Calculated properties

| Crystal | Case | Functional | Remark | Result |
|---|---|---|---|---|
| c-diindium trioxide | As on the O site, q = +3, As displaced from the lattice site on relaxation, similar to a vacancy–interstitial complex | r2SCAN | - | As off-site displacement Δr 1.68 Å |
| gaseous W(CO)4(PMe3) | name: tetracarbonyl(trimethylphosphine)tungsten | ωB97M-V//ωB97X-D3(BJ) | - | rms radius of the added electron's orbital at the anion equilibrium geometry 2.2 Å |
| fluorinated anatase TiO2(101), with 5.2 terminal F and 5.2 bridging F per nm² | etch step *TiF + *O + HF(g) + H2O(g) → *TiF-F + *O-H + H2O(g), where F is shared with Ti (HF splitting its H-F bond over TiF and O, with H2O as the proton's relay), at a site with one Ti that starts bonded to O at 1.86, O at 1.93, O at 1.93, O at 1.96, O at 2.00 and F at 1.98 Å, 1.16 nm² cell | RPBE//r2SCAN+rVV10 | not checked against measurements | E(slab with both reactants co-adsorbed) − E(slab) − ΣE(isolated molecules) -0.17 eV; ΔE_rxn with reactants and products at infinite separation 1.29 eV |
| distorted cubic TaN(100) without adsorbates | C atom (bonded to 3 H and C; one of 6 alike) of intact adsorbed W(NtBu)2(NMe2)2, coverage = 0.65/nm2 | r2SCAN ΔSCF on r2SCAN+rVV10 geometries | not checked against measurements; the thin slab distorts; the surface is metastable, as it has a lower form; the slab is probably too thin, so it may be 0.4 eV off; at best metastable, as a reacted form is lower; a bond of the surface opens; the hole is probably overscreened in this small cell; a charge-transfer final state, so the main line may lie higher | core-level C 1s binding-energy shift (relative to C bonded to 3 H and C in gaseous W(NtBu)2(NMe2)2, after adding the adsorbate-free surface's work function) -0.62 eV; final-state (screening) part of the C 1s shift (relative to C bonded to 3 H and C in gaseous W(NtBu)2(NMe2)2, after adding the adsorbate-free surface's work function) -1.12 eV |